DFT results

We ran r²SCAN on LiLuGe2O6 in #163 and found that its net magnetization is 0.00 μB per atom.